Simulation summary

the reaction Rh(C2H4)2Cp(g) + 5/4 chd(g) → Rh(s) + 25/12 C6H6(g) + 2 C2H4(g) + 5/4 H2(g), chd: 1,3-cyclohexadiene
functional: ωB97M-V with measured sublimation enthalpies
remark: this method missed its lab check
enthalpy of reaction at 298 K: -1.24 eV

aniline adsorbed on Si(111), with one CH3 on each top Si atom, molecular adsorption, coverage 0.87 nm⁻²
functional: RPBE-D3//r2SCAN+rVV10
remark: not checked against measurements
electronic adsorption energy ΔE_ads, exothermic negative: -0.40 eV

4H-SiC, defect pair of a P dopant on a C site and a C-site vacancy, 4H polytype, charge +2, spin 1/2, on the quasi-cubic site of C and the quasi-cubic site of C, about C1 symmetry, nucleus: Si with 3 C at 1.83 to 1.87 Å, with the most spin
functional: DD-PBE0 on HSE06 geometries
remark: the isotropic part lacks core polarization
isotropic hyperfine constant a(²⁹Si): -99.4 MHz
A_dip(²⁹Si) (A∥ = A_iso + 2A_dip): -22.0 MHz

a-InZnO (In:Zn = 5:1), O atom (bonded to 3 In and 1 Zn; 2.79 Å from the defect) at an O vacancy holding two H (charge 0; as two H on metals; the missing O was bonded to 4 In and 1 Zn; nearest metals Zn at 1.7 Å, In at 2.4 Å, In at 2.6 Å, In at 2.7 Å and In at 2.7 Å)
functional: LAK on r2SCAN geometries
remark: such values missed their lab check; a learned potential made the glass
C_Q(¹⁷O): -1.81 MHz

Zr substitutional at the W site of freestanding single-layer 2H-WS2
functional: r2SCAN+rVV10 + spin-orbit coupling
remark: depends on the cell's size; such values missed their lab check
charge-state transition level (+/0) referenced to the VBM: -0.23 eV
charge-state transition level (+/0) under the CBM: 1.94 eV
(+1/0) transition level referenced to vacuum: -5.95 eV

amorphous InGaZnO4 quenched at 270 K/ps, O atom (neighbours Ga at 1.95 Å (which has 4 O), Ga at 1.99 Å (5 O), Zn at 2.01 Å (4 O), In at 2.23 Å (5 O)), defect-free quenched configuration #4
functional: r2SCAN ΔSCF
remark: not checked against measurements; a learned potential made the glass
O 1s core-level shift (CLS) from the mean O binding energy in the pristine film: 0.18 eV

Cl:Si0.5Ge0.5(100)-2×1 with one terminal Cl on each of the two atoms of every dimer, recoil ejection of GeCl from the surface, kick along the outward normal to the group GeCl as a whole, which has 1 Ge-Ge and 2 Ge-Si bonds to the surface and whose Ge lies 2.07 Å below the highest atom, 1.22 nm² cell at 0 K, one trajectory after a recoil of 7.664 eV
functional: r2SCAN molecular dynamics
maximum displacement magnitude among slab atoms when the GeCl has just cleared the surface: 1.21 Å

breakdown of SiFCH3 already adsorbed on molybdenum (110) into CH3* and SiF*
functional: r2SCAN+rVV10//rev-vdW-DF2
remark: not checked against measurements
surface reaction energy ΔE, each adsorbate in its own cell: -0.87 eV

Ru(0001) whose terrace holds 6.0 Cl atoms per nm², etch step *RuO3 + *Cl → RuO3Cl(g) (the Ru is an adatom, and takes Cl from the terrace), cell area 1.01 nm²
functional: RPBE//r2SCAN+rVV10
remark: not checked against measurements; the open-shell product is less sure
energy change of reaction through to fully separated products: 2.84 eV
E_des of the product from its lowest-energy adsorbed state found: 2.73 eV

elementary step RuH(PF3)3* + * → Ru(PF3)3* + H* on RuAl(100) with Al termination
functional: r2SCAN+rVV10//rev-vdW-DF2
remark: this method puts whole depositions too far uphill
surface reaction energy ΔE, each adsorbate in its own cell: -0.30 eV

a-InGaO (In:Ga = 2:1), O atom (of a hydroxyl; neighbours In at 2.08 Å (which has 4 O), In at 2.14 Å (6 O); H at 1.025 Å; 1.03 Å from the defect) at an O vacancy holding two H (charge +2; as one H on metal and a hydroxyl; the missing O was bonded to 3 In and 1 Ga; nearest metals In at 2.1 Å, Ga at 2.1 Å, In at 2.4 Å, In at 2.6 Å and In at 3.3 Å)
functional: LAK on r2SCAN geometries
remark: such values missed their lab check; a learned potential made the glass
C_Q(¹⁷O): 5.39 MHz
EFG tensor asymmetry: 0.34

reaction TiCl4* + SiH3* → TiCl3* + SiH3Cl* on Si-terminated TiSi(210) (axes b < c < a)
functional: harmonic transition-state theory on rev-vdW-DF2
remark: this method missed its lab check on barriers
lg(kf/s⁻¹) at 200 °C, site-normalised, unit coverages: 4.0
lg(kf/s⁻¹) at 300 °C, site-normalised, unit coverages: 5.6
lg(kf/s⁻¹) at 400 °C, site-normalised, unit coverages: 6.7
base-10 logarithm of the per-site reverse rate constant in s⁻¹ at 300 °C and unit coverages: 6.2

amorphous MoO3 slab with a surface OH density of 4.1 per nm², modeling the native oxide on molybdenum, tetrakis(dimethylamido)hafnium adsorbed on a full inhibitor layer of ethanol (bound by EtOH + OH* → C2H5O* + H2O; 3.4 per nm²), supercell area of 1.46 nm²
functional: transition-state theory on r2SCAN+rVV10
remark: not checked against measurements; one patch of a glass that a learned potential made; with estimated vibrations
Arrhenius activation energy of molecular desorption at 250 °C: 1.75 eV
log₁₀ of the Arrhenius prefactor for desorption of the intact molecule, in s⁻¹, at 250 °C: 20.4
log10(k_des/s⁻¹) for molecular desorption at 150 °C: -0.5
log10(k_des/s⁻¹) for molecular desorption at 250 °C: 3.6
log10(k_des/s⁻¹) for molecular desorption at 350 °C: 6.3

the gas-phase ion-pair formation e⁻ + NHiPr → NiPr⁺ (rearranged) + H⁻ + e⁻, parent molecule: isopropylaminyl radical
functional: ωB97M-V//ωB97X-D3(BJ)
remark: not checked against measurements
thermochemical threshold Eth(0 K): 9.25 eV

ScI3/Al3Sc(111) with mixed Al/Sc termination
functional: rev-vdW-DF2
shortest adsorbate-to-substrate Sc–Al bond distance: 2.88 Å
shortest adsorbate-to-substrate I–Sc bond distance: 2.97 Å
Sc-I bond length of the adsorbed species: 2.84 Å

layer-ordered wurtzite ZnO with Mg on 25% of cation sites, filling one basal plane after the next adjacent one, stress: 0, cell: Zn36Mg12O48, polarization switching: homogeneous, path: via layered hexagonal
functional: HSE06 on r2SCAN+rVV10 geometries
calculated E_gap (at the transition state): 3.1 eV

product complex (PC) for HfF4 + HI → HfF3I + HF (protolysis, gas phase), singlet spin state
functional: r2SCAN-D4//ωB97X-D3(BJ)
remark: not checked against measurements
enthalpy relative to the separated reactants at 298 K: -0.7 kJ/mol

Al in #225, free-standing (111) slab, 0.69 nm thick,, 3 layers of atoms, upper face decorated with ordered hydrogen adatoms (7.3 nm⁻²), J ∥ [10-1], T = 300 K
functional: PBEsol on rescaled r2SCAN geometries
remark: not checked against measurements
width-normalised ballistic conductance for a chemical potential shift of -0.2 eV: 7.44 G₀/nm
width-normalised ballistic conductance for a chemical potential shift of -0.1 eV: 8.35 G₀/nm
width-normalised ballistic conductance for a chemical potential shift of +0.1 eV: 7.73 G₀/nm
width-normalised ballistic conductance for a chemical potential shift of +0.2 eV: 8.26 G₀/nm

clean CoSi2(111) surface with Si–Co–Si trilayer termination, C atom (bonded to 3 F and C) of intact adsorbed CF3COOH, surface coverage 0.91 nm⁻²
functional: r2SCAN+rVV10
remark: at best metastable, as a reacted form is lower
shortest C–F bond: 1.33 Å
d_max(C–F): 1.35 Å
C–C bond length: 1.53 Å
height relative to the topmost heavy atom of the surface before adsorption: 2.8 Å

the gas-phase reaction GeMe3(SiH3) → GeMe3 + SiH3
functional: PBE0-D3(BJ)
BDE_298: 300.6 kJ/mol
entropy change of the reaction at 298 K and 1 bar: 163 J/(mol K)

(0001)-oriented α-Al2O3 with a hydroxylated surface, 15.3 bridge-bonded OH per nm², reaction O-H* + Si2Cl6 → O-Si(SiCl3)Cl2* + HCl (first ligand exchange; SiCl3 = trichlorosilyl), surface supercell of 1.37 nm²
functional: r2SCAN+rVV10
remark: not checked against measurements
E_rxn at the most stable site found (separated products vs. separated reactants): -0.92 eV

isolated copper adatom on the (110) surface of tantalum subjected to 3% tensile biaxial strain
functional: RPBE
remark: not checked against measurements
lowest-barrier direction's hop activation energy: 0.297 eV

reaction Ta(N(CH3)2)2* + H* → Ta(N(CH3)2)* + HN(CH3)2* on Si-terminated TaSi2(10-12)
functional: rev-vdW-DF2
Ta–N distance in the transition state, breaking bond: 3.64 Å
N-H bond length in the transition state (forming bond): 1.59 Å
modulus of the imaginary harmonic frequency of the transition structure on a rigid slab: 828 1/cm
net adsorbate charge at the transition state from Bader analysis: -0.13 e
ΔZPE‡ (forward): -0.08 eV

perovskite SrTiO3/LaAlO3 (001) superlattice, 3/1 periodicity in cation planes, stress-free P4bm structure, pseudocubic frame with a ≤ b
functional: PBEsol
remark: not checked against measurements
a: 3.850 Å
cell parameter along the b axis: 3.850 Å
unit-cell dimension c: 3.891 Å
V/Z: 57.67 Å³
average bond angle at the anions bridging octahedra: 170.9 deg

aqueous conversion of [Zr(C10H12N2O8)(H2O)2] (dodecahedral, singlet, ligand bound by 2 amine N and 4 carboxyl O) to [Zr(C10H12N2O8)(H2O)] (pentagonal bipyramidal, singlet, ligand bound by 2 amine N and 4 carboxyl O), balanced by liquid water; ligand, in any protonation state: ethylenediaminetetraacetate
functional: LC-ωPBE-D3(BJ)/SMD//B3LYP-D4 with no outer waters
remark: not checked against measurements
standard Gibbs energy change (ΔG°, 25 °C): 10.7 kJ/mol

clean TiN(100) surface, octylphosphonic acid adsorbed, supercell area of 1.78 nm²
functional: RPBE//r2SCAN+rVV10
remark: not checked against measurements; crowded by its periodic images; the adsorbed molecule has all but reacted
energy of molecular adsorption, with negative values meaning bound: 0.83 eV

reaction TaF2(OH)(g) + e⁻ → TaF(OH)⁻(g) + F(g)
functional: PBE0-D3(BJ)//ωB97X-D3(BJ)
remark: not checked against measurements; a ground state's spin is unsure
thermochemical threshold Eth(0 K): 5.53 eV

two-step (AB) thermal ALD of Ir on single-crystal Ir(111), A = IrCl(CO)3, B = CH3OH, doses: 10 Pa for 2 s then 100 Pa for 10 s, with 5 s purges
functional: a mean-field microkinetic model on rev-vdW-DF2 (worse than guessing on published processes)
remark: this model missed its lab check; the model has no sink for the precursor's carbon, so any that stays limits growth; by-products leave only because the model's crowding weakens their binding; unlimited, CVD-like growth from an endless supply of gas, with solid C favoured
net Ir GPC at 300 °C: 27 atoms/nm²
net Ir GPC at 400 °C: 700 atoms/nm²

c-BN, interstitial Ru atom, chemical potentials referenced to the elemental phases
functional: HSE06
remark: a lower state may be missing; not converged with the cell's size; a hybrid suits this metal reservoir poorly; not checked against measurements
E_form at the VBM (q = 0): 18.51 eV
E_form at the VBM (q = -1): 23.14 eV
E_form at the VBM (q = -2): 28.44 eV

bcc W symmetric tilt Σ9 (114)/[1-10] GB with C solute, areal solute density 1/0.85 nm⁻²
functional: PBEsol
remark: only its sign in r2SCAN was checked against measurements
effect of solute on work of separation, per solute atom, Rice-Wang (positive = cohesion-enhancing, negative = embrittling), ground-state solute site on either fracture surface: 0.14 eV

wurtzite CdSe in P63mc, W on Cd's site
functional: DD-RSH-CAM
zero-phonon transition energy for hole capture by the q = +1 defect: 1.47 eV

a single Cu adatom at an A step (with a square microfacet) of Pt(111)
functional: PBEsol
remark: the same calculation in r2SCAN+rVV10 missed its lab check on metal adatoms
adatom binding energy at the foot of the step, relative to the free atom (negative if bound): -4.355 eV